{"formula": "clean TiN(100) surface", "case": "reaction [C2H5S]* + Ru(tmm)(CO)3 → [C2H5S]Ru(tmm)(CO)2* + CO (Ru(tmm)(CO)3 = tricarbonyl(trimethylenemethane)ruthenium) at a full inhibitor layer of diethyl sulfide (bound by Et2S → C2H5S* + C2H5*; 2.2 per nm²), 1.78 nm² periodic slab model", "xc": "r2SCAN+rVV10", "remark": "not checked against measurements; other bonds change too", "ΔE_rxn (separated reactants → adsorbed products) [eV]": -0.21}
{"formula": "clean (110) facet of W", "case": "reaction TaCl5 → TaCl4* + Cl* at a full inhibitor layer of aniline (bound by aniline → C6H6N* + ½ H2; 2.7 per nm²), less one molecule per cell,, 1.48 nm² supercell, gas pressure 10 Pa", "xc": "transition-state theory on optB88-vdW//r2SCAN+rVV10", "remark": "not checked against measurements; with estimated vibrations", "kB T² d ln k/dT for the reaction from the adsorbed state at 400 °C [eV]": 0.66, "log10 of the forward rate constant from the adsorbed state (s⁻¹) at 400 °C": 8.3, "lg(k_rev/s⁻¹), T = 400 °C": 13.0, "log₁₀ of the forward reaction rate per surface site (s⁻¹) at 400 °C, back reaction ignored": 4.0}
{"formula": "amorphous HfO2 with 6.7 OH per 100 Å² of surface", "case": "reaction O-H* + Hf(NMe2)4 → O-Hf(NMe2)3* + HNMe2 (Hf(NMe2)4 = tetrakis(dimethylamido)hafnium) at a full inhibitor layer of pinacolborane (bound by HBpin + H* → BC6H12O2* + H2; 3.3 per nm²), less one molecule per cell,, 1.19 nm² supercell, gas pressure 10 Pa", "xc": "transition-state theory on ωB97M-V//r2SCAN+rVV10", "remark": "not checked against measurements; a surface atom is drawn up, over an unknown barrier; an unconfirmed saddle; one patch of a glass that a learned potential made; with estimated vibrations", "log10 of the forward rate constant from the adsorbed state (s⁻¹) at 250 °C": -16.3}
{"formula": "clean (111) facet of Cu", "case": "reaction 2 PC6H6O3* → PC6H6O2* + PC6H5O3* + HO* at a full inhibitor layer of phenylphosphonic acid (bound by PhPO3H2 → PC6H6O3* + ½ H2; 4.7 per nm²), 1.48 nm² periodic slab model", "xc": "r2SCAN+rVV10", "remark": "this method missed its lab check on layers' densities and losses; other bonds change too; the products may lie far above their lowest places", "reaction energy before product desorption [eV]": 2.16}
{"formula": "pristine amorphous Al2O3", "case": "bis(ethylcyclopentadienyl)ruthenium adsorbed on a full inhibitor layer of aniline (bound by aniline → C6H6N* + H*; 2.7 per nm²), less one molecule per cell,, 1.11 nm² supercell, gas pressure 10 Pa", "xc": "transition-state theory on HSE06-D3(BJ)//r2SCAN+rVV10", "remark": "not checked against measurements; crowded by its periodic images; one patch of a glass that a learned potential made; with estimated vibrations", "log10 of the fractional coverage of physisorbed or chemisorbed intact molecules in equilibrium with the gas at 250 °C, not counting reactions": -1.3}
{"formula": "bare c-TaN(100) (distorted)", "case": "HfCl4 adsorbed on a full inhibitor layer of (dimethylamino)trimethylsilane (bound by SiMe3(NMe2) → SiC5H14N* + ½ H2; 1.9 per nm²), 1.54 nm² periodic slab model", "xc": "transition-state theory on r2SCAN+rVV10", "remark": "not checked against measurements; its electronic state is in doubt; the ideal slab's distortion is peculiar to this cell; with estimated vibrations", "Arrhenius activation energy of molecular desorption at 250 °C [eV]": 2.66, "base-10 logarithm of the Arrhenius A factor for non-dissociative desorption in s⁻¹ at 250 °C": 18.0, "log10 of the rate coefficient for molecular desorption in s⁻¹ at 150 °C": -13.7, "log10 of the rate coefficient for molecular desorption in s⁻¹ at 250 °C": -7.6, "log10 of the rate coefficient for molecular desorption in s⁻¹ at 350 °C": -3.5}
{"formula": "hydroxylated wz-ZnO(0001) slab with a bridging OH surface density of 5.6 nm⁻²", "case": "Mo(CO)6 adsorbed, 1.08 nm² periodic slab model", "xc": "transition-state theory on ωB97M-V//r2SCAN+rVV10", "remark": "not checked against measurements; the polar slab has an unscreened field", "Arrhenius activation energy of molecular desorption at 250 °C [eV]": 0.48, "log10 of the rate coefficient for molecular desorption in s⁻¹ at 150 °C": 11.2, "log10 of the rate coefficient for molecular desorption in s⁻¹ at 250 °C": 12.3, "log10 of the rate coefficient for molecular desorption in s⁻¹ at 350 °C": 13.0}
{"formula": "bare Ru(0001)", "case": "RuO4 adsorbed on a full inhibitor layer of benzenethiol (bound by PhSH → C6H5S* + ½ H2; 1.9 per nm²), 1.57 nm² cell", "xc": "transition-state theory on r2SCAN+rVV10", "remark": "not checked against measurements; with estimated vibrations", "Arrhenius activation energy of molecular desorption at 250 °C [eV]": 2.05, "base-10 logarithm of the Arrhenius A factor for non-dissociative desorption in s⁻¹ at 250 °C": 17.7, "log10 of the rate coefficient for molecular desorption in s⁻¹ at 150 °C": -6.8, "log10 of the rate coefficient for molecular desorption in s⁻¹ at 250 °C": -2.1, "log10 of the rate coefficient for molecular desorption in s⁻¹ at 350 °C": 1.1}
{"formula": "non-crystalline Si3N4 with areal densities of 4.3 F and 4.3 NH per square nanometre", "case": "reaction N-H* + Ru(EtCp)2 → N-Ru(EtCp)* + EtCpH (Ru(EtCp)2 = bis(ethylcyclopentadienyl)ruthenium), 1.16 nm² periodic slab model", "xc": "r2SCAN+rVV10", "remark": "one patch of a glass that a learned potential made; the slab has a lower form", "H–C separation at the saddle point for the bond that forms [Å]": 1.33, "Ru–N separation at the saddle point for the bond that forms [Å]": 2.18, "dTS(N–H) of the bond cleaved in the reaction [Å]": 1.38, "Ru-C interatomic distance at the TS geometry (min. of 5 bonds broken in the reaction) [Å]": 2.20, "longest ruthenium–carbon distance in the transition state among the 5 such bonds broken in the reaction [Å]": 3.04, "minimum possible magnitude of the transition state's imaginary frequency [1/cm]": 1239}
{"formula": "uncovered Cu(111) versus amorphous HfO2 with a surface density of 6.7 F per nm²", "case": "initial uptake of HfCl4 with no inhibitor, at 10 Pa precursor", "xc": "transition-state theory on r2SCAN+rVV10 (no better than guessing on published processes)", "remark": "this method missed its lab check on sticking probabilities; first steps on ideal surfaces, not a film's selectivity; one patch of a glass that a learned potential made; the limits are for a further step that takes 1 s or no time; the slab has a lower form; this approach missed its lab check on selectivity; uptake on fluorinated HfO2 may be too high", "lower bound on log10[r(Cu(111))/r(fluorinated HfO2)] at 150 °C": -3.0, "lower bound on log10[r(Cu(111))/r(fluorinated HfO2)] at 250 °C": -5.5, "lower bound on log10[r(Cu(111))/r(fluorinated HfO2)] at 350 °C": -7.2, "upper estimate of the decadic logarithm of the uptake-rate ratio of Cu(111) to fluorinated HfO2 at 150 °C": 0.0, "upper estimate of the decadic logarithm of the uptake-rate ratio of Cu(111) to fluorinated HfO2 at 250 °C": 0.0, "upper estimate of the decadic logarithm of the uptake-rate ratio of Cu(111) to fluorinated HfO2 at 350 °C": 2.5}
{"formula": "amorphous MoO3 with an OH density of 4.1 nm⁻², as a model of native Mo oxide", "case": "reaction [C6H6N]* + Ru(EtCp)2 → EtCp* + [C6H6N]Ru(EtCp) (Ru(EtCp)2 = bis(ethylcyclopentadienyl)ruthenium) at a full inhibitor layer of aniline (bound by aniline + OH* → C6H6N* + H2O; 2.7 per nm²), 1.46 nm² periodic slab model", "xc": "HSE06-D3(BJ)//r2SCAN+rVV10", "remark": "not checked against measurements; a structure isn't fully relaxed; from a constrained structure, not a true saddle; one patch of a glass that a learned potential made", "energy of the transition state with respect to the separated reactants [eV]": 1.17, "barrier height measured from the adsorbed state [eV]": 2.21}
{"formula": "wurtzite CoO(0001) with 5.7 bridging OH per nm² (a model of cobalt's native oxide)", "case": "reaction O-H* + Hf(NO3)4 → O-Hf(NO3)3* + HNO3, 1.40 nm² cell", "xc": "optB88-vdW//r2SCAN+rVV10", "remark": "r2SCAN+rVV10 missed its lab check on barriers; a lower path may exist; this method nearly closes the oxide's gap", "energy of the transition state with respect to the separated reactants [eV]": -1.52}
{"formula": "methylated amorphous SiO2 (a model of SiOCH), with 2.8 Si-CH3 and 1.4 OH per nm², carrying the product of O-H* + Mo(NMe2)4 → O-Mo(NMe2)3* + HNMe2", "case": "reaction Mo(NMe2)3* + H2 → MoH(NMe2)2* + HNMe2, 1.45 nm² periodic slab model", "xc": "ωB97M-V//r2SCAN+rVV10", "remark": "not checked against measurements; one patch of a glass that a learned potential made; the reference surface isn't in its lowest form; the reference surface relaxed to a lower form; the slab may have a lower form", "energy of the transition state with respect to the separated reactants [eV]": 0.97}
{"formula": "bare Mo(110)", "case": "reaction Ru(tmm)(CO)3 → Ru(tmm)(CO)2* + CO* (Ru(tmm)(CO)3 = tricarbonyl(trimethylenemethane)ruthenium) at a full inhibitor layer of bis(dimethylamino)dimethylsilane (bound by SiMe2(NMe2)2 → SiC6H17N2* + ½ H2; 2.0 per nm²), 1.54 nm² cell, gas at 10 Pa", "xc": "transition-state theory on optB88-vdW//r2SCAN+rVV10", "remark": "not checked against measurements; from a constrained structure, not a true saddle; the inhibitors move aside, over an unknown barrier; the rate leaves out the wait in a deeper state, so may be far too fast; the top may be a constrained point on the way into the layer; with estimated vibrations", "log10 of the forward rate constant from the adsorbed state (s⁻¹) at 250 °C": 11.2}
{"formula": "hydroxylated hexagonal La2O3(0001), with 10.0 OH per nm²", "case": "MoCl5 adsorbed on a full inhibitor layer of aniline (bound by aniline + OH* → C6H6N* + H2O; 3.3 per nm²), 1.20 nm² cell", "xc": "transition-state theory on HSE06-D3(BJ)//r2SCAN+rVV10", "remark": "not checked against measurements; the adsorbed precursor is ionized, so this holds only at about one per cell; the slab has a lower form; the surface has many forms, and lower ones may exist; with estimated vibrations", "Arrhenius activation energy of molecular desorption at 400 °C [eV]": 1.12, "log10 of the rate coefficient for molecular desorption in s⁻¹ at 250 °C": 5.7, "log10 of the rate coefficient for molecular desorption in s⁻¹ at 400 °C": 8.2, "log10 of the rate coefficient for molecular desorption in s⁻¹ at 550 °C": 9.7}
{"formula": "(2×1)-reconstructed Si(100) with each dimer atom capped by a single H compared with amorphous SiO2 bearing 4.1 OH/nm²", "case": "initial uptake of bis(cyclopentadienyl)nickel with no inhibitor, at 10 Pa precursor", "xc": "transition-state theory on r2SCAN+rVV10 (no better than guessing on published processes)", "remark": "this method missed its lab check on sticking probabilities; first steps on ideal surfaces, not a film's selectivity; one patch of a glass that a learned potential made; the slab has a lower form; this approach missed its lab check on selectivity", "log10 uptake selectivity (rate on H-terminated Si over rate on SiO2) at 150 °C": -3.3, "log10 uptake selectivity (rate on H-terminated Si over rate on SiO2) at 250 °C": -2.8, "log10 uptake selectivity (rate on H-terminated Si over rate on SiO2) at 350 °C": -2.5}